alpha-diarsenic tritelluride | HSE06 | calculated widest band gap in the vicinity of the Fermi level 0.768 eV | calculated E_gap (HOMO-LUMO) 0.768 eV; vs lab value: band gap 1.0 eV (monoclinic, 0 K)
Zn2Mg2S3Se (space group Pm, No. 6) | SCAN+rVV10 | calculated widest band gap in the vicinity of the Fermi level 2.845 eV | calculated E_gap (HOMO-LUMO) 2.845 eV
ordered Ge0.125Si0.875 (space group R3m, No. 160) | HSE06 | calculated widest band gap in the vicinity of the Fermi level 1.118 eV | calculated E_gap (HOMO-LUMO) 1.118 eV
SbAsTe3 (space group Pnma, No. 62), Pb_As center, on 1 of 8 sublattice sites | HSE06+D3(BJ) | calculated widest band gap in the vicinity of the Fermi level 0.400 eV | calculated E_gap (HOMO-LUMO) 0.000 eV
KYRuH6 (space group F-43m) | DD-r²SCANH | calculated widest band gap in the vicinity of the Fermi level 4.348 eV | calculated E_gap (HOMO-LUMO) 4.348 eV
ordered Mg0.5Cd0.5S (space group P-4m2, No. 115), Li_Mg center, on 1 of 8 sublattice sites | HSE06 | calculated widest band gap in the vicinity of the Fermi level 2.958 eV | calculated E_gap (HOMO-LUMO) 0.000 eV
stannite-type copper zinc tin sulphide, Na_Cu center, on 1 of 8 sublattice sites | HISS | calculated widest band gap in the vicinity of the Fermi level 1.730 eV | calculated E_gap (HOMO-LUMO) 1.730 eV
ordered Sn0.125Ge0.25Si0.625 (space group I-42m, No. 121) | HLE17 | calculated widest band gap in the vicinity of the Fermi level 1.029 eV | calculated E_gap (HOMO-LUMO) 1.029 eV